Computed values

When Y2Au2Cd (space group P4/mbm) is calculated with PBEsol, quasi-harmonic to first order, the average linear thermal expansion coefficient at room temperature (PBEsol) is 13.4 ppm/K, the average α_L (PBEsol, 300–1000 K) is 13.8 ppm/K, the average Grüneisen parameter at room temperature (PBEsol) is 1.93 and the PBEsol temperature derivative of pressure at constant volume at room temperature is 3.52 MPa/K. When SbOBr (space group Pnma) is calculated with HSE06, the theoretical minimum vertical gap between the valence and conduction bands is 3.54 eV. We ran r²SCAN on La2SnS5 (space group Pbam) and found that its ρ_calc is 5.07 g cm⁻³, its signed distance to the hull of all other phases (positive above) is -12 meV/atom and its energy of cohesion is 5.02 eV per atom. When RhSCl (space group Pmmn) is calculated with r²SCAN+rVV10, the formation enthalpy is -0.76 eV per atom. We ran r²SCAN on SrCoSn3 (space group I4mm) and found that its net spin moment is 0.00 μB per atom. We ran r²SCAN on NaPd2Si2 (space group I4/mmm) and found that its net spin moment is 0.00 μB per atom. We ran r²SCAN on silver bismuth telluride (space group R-3m) (temperature: 300, doping: 20) and found that its theoretical band gap with SOC (negative for band overlap) is 0.03 eV. When HgMnCl4 (space group R-3m) is calculated with r²SCAN+U+rVV10, the ρ_calc is 4.55 g cm⁻³ and the signed distance to the hull of all other phases (positive above) is 22 meV/atom. We ran r²SCAN on Li2MgHfS4 (space group I-4) and found that its ρ_calc is 3.18 g cm⁻³, its signed distance to the hull of all other phases (positive above) is 117 meV/atom and its energy of cohesion is 4.49 eV per atom. When BiI2Br (space group Immm) is calculated with r²SCAN+D4, the electron effective mass for density of states calculations is 1.19 m0, the smallest splitting between the lowest and next conduction bands near the conduction band minimum is 2.07 eV, the lightest principal electron mass is 0.07 m0, the vertical energy gap from the conduction band edge to the next band up is 2.26 eV, the valence-band DOS effective mass is 2.73 m0 and the closest approach in energy of the top valence band to the next lower band around the VBM is 0.18 eV. When zinc chromate (space group Cmcm) is calculated with an optimally tuned hybrid (PBE-based), the optimally tuned short-range exact-exchange fraction is 18.3 % and the second central moment of the Wannier function used in the tuning procedure is 1.02 Å². We ran PBEsol on Os2Au3Al3 (space group P4/mmm) and found that its ρ_el-ph (T = 300 K, lowest-resistivity direction) is 10.66 μΩ cm, its ratio of the resistivity along the least conductive direction to that along the most conductive is 3.29, its ρ_ph(77 K) from Ziman's resistivity formula is 2.53 μΩ cm, its temperature coefficient of resistivity (TCR) due to electron-phonon scattering at room temperature is 0.36 % per K, its Drude transport lifetime τ_tr at room temperature is 11.6 fs and its Drude plasma frequency ω_p from PBEsol is 5.51 eV. When Ba6AuInN2 (space group Cm) is calculated with r²SCAN, the degree of current spin polarization (negative when minority-spin dominated) is 0.0 %. When SrCu2 (space group Imma) is calculated with r²SCAN, the formation enthalpy is 0.01 eV per atom. When antifluorite lithium telluride (carriers: holes) is calculated with a model fitted to full electron-phonon transport (PBEsol, on bands fitted to HSE06's, with spin-orbit coupling), the optimal orientation-averaged p-type S²σ from a model fitted to full e-ph matrix elements is 5.9 μW/(cm K²). We ran an optimally tuned hybrid (PBE-based, with a spin-orbit correction) on TiSnO4 (space group Cmm2) and found that its excess of the minimum direct energy gap over E_g as predicted by the optimally tuned hybrid is 0.00 eV.